DFT results

## NaPdSnO4 (Imma)
DFT-r2SCAN results
CBM effective mass: 1.30 m_e

## Na3InPa2Te6 (C2/m)
r2SCAN+rVV10 results
CBM effective mass: 8.00 m_e

## rhombohedral LuAl3(BO3)4 (R32)
DFT-r2SCAN results
CBM effective mass: 2.60 m_e

## orthorhombic Ce2US6 (Immm)
DFT-r2SCAN results
CBM effective mass: 15.00 m_e

## monoclinic Sr2SnBiP (P21/m)
r2SCAN+rVV10 results
CBM effective mass: 0.16 m_e

## cubic Sr2RhTaO6 (Fm-3m)
DFT-r2SCAN results
CBM effective mass: 0.48 m_e

## inverse spinel MgIn2O4 (Imma)
DFT-r2SCAN results
CBM effective mass: 0.25 m_e

## orthorhombic BiSF (Pnma)
r2SCAN+rVV10 results
CBM effective mass: 0.47 m_e